DFT results

Task: estimate the rVV10 result for PbB$_{2}$SO$_{2}$F$_{2}$ (space group Cm) (remark: doubtful: the cell and its end members may not have kept one structure).
Answer: energy of mixing from PbB2O3F2 and PbB2S3F2 in the P31m structure 38.86 meV/atom